Q: What does r2SCAN+SOC give for vanadium-site Ti in Rh3 V1 [#221] (with 12.5% titanium)?
A: The density of states within about 0.4 eV of the Fermi energy is 0.671 states/eV per atom.

Task: estimate the r2SCAN+D3(BJ)-ATM result for ordered Ta2Mo0.5W0.5O6 [#12].
Answer: density of states within about 0.4 eV of the Fermi energy 0.241 states/eV per atom, DOS spin polarization near EF 32.40 % and maximum atom-resolved spin moment 1.958 Bohr magnetons

Q: What does DFT-r2SCAN give for Al3 Cu1 Ni1 Pt3 [#146]?
A: The density of states within about 0.4 eV of the Fermi energy is 0.406 states/eV per atom.

Q: What does AM05 give for Ti-site Zr (site 1 of 2) in Bi1 N2 S1 Ti4 [#187] (1 in every 16 substituted)?
A: The density of states within about 0.4 eV of the Fermi energy is 0.533 states/eV per atom.

Task: estimate the DFT-HSE06 result for Cl substituting for O in Ti6O [C2/m] (1 in 4).
Answer: density of states within about 0.4 eV of the Fermi energy 0.533 states/eV per atom

Q: What does HISS give for Cr-site W in Al3 Cr1 [#139] (1 in every 8 substituted)?
A: The density of states within about 0.4 eV of the Fermi energy is 0.201 states/eV per atom, the DOS spin polarization near EF is -7.61 %, the net spin magnetic moment per cell is 1.502 Bohr magnetons and the maximum atom-resolved spin moment is 3.783 Bohr magnetons.

Q: What does DFT-HSE06 give for a neutral Cu vacancy (site 2 of 2) in Cu3Si [Pmmn] (32-atom cell)?
A: The density of states within about 0.4 eV of the Fermi energy is 0.229 states/eV per atom.

Task: estimate the DFT-HSE06 result for a neutral Mo vacancy (next to 7 Ge and 2 Si) in TaMo3Si2Ge6 [Pm] (24-atom cell).
Answer: density of states within about 0.4 eV of the Fermi energy 0.230 states/eV per atom

Task: estimate the MS2 result for ordered Ti2Mo0.5W0.5P2 [#83].
Answer: density of states within about 0.4 eV of the Fermi energy 0.559 states/eV per atom

Q: What does r2SCAN+SOC give for a neutral Br vacancy in antifluorite K2IrBr6 (36-atom simulation cell)?
A: The density of states within about 0.4 eV of the Fermi energy is 0.391 states/eV per atom.

Task: estimate the DFT-r2SCAN result for Co4 Fe3 [#139].
Answer: density of states within about 0.4 eV of the Fermi energy 0.411 states/eV per atom, DOS spin polarization near EF -36.90 % and maximum atom-resolved spin moment 3.072 Bohr magnetons

Q: What does WC give for a neutral Nb vacancy (4-fold site) in Nb5 P1 Si2 [#69] (32-atom simulation cell)?
A: The density of states within about 0.4 eV of the Fermi energy is 0.474 states/eV per atom.